Task: estimate the DFT-r2SCAN result for MgRhCuIn (Pmmm).
Answer: dNN(Cu–In) 2.72 Å and dNN(Mg–Rh) 2.72 Å

Task: estimate the DFT-r2SCAN result for Zr2Zn16Al (R3m).
Answer: Zr 4d partial density of states at the Fermi level per eV per Zr atom 1.03, Zn 3d partial density of states at the Fermi level per eV per Zn atom 0.006 and Al 3p partial density of states at the Fermi level per eV per Al atom 0.17

Task: estimate the DFT-r2SCAN result for Ba2CuSn3 (Fmmm).
Answer: cell volume per atom 32.8 A^3/atom

Q: What does DFT-r2SCAN give for Nb2VB6 (P6/mmm)?
A: The imaginary part of the interband dielectric function at 3 eV is 8.4 and the imaginary part of the interband dielectric function at 5 eV is 9.4.